| compound | space group | system | functional | work function [eV] |
|---|---|---|---|---|
| Ti2As(001) surface | I4/mmm | 21.1 Å slab | optB88-vdW | 3.07 |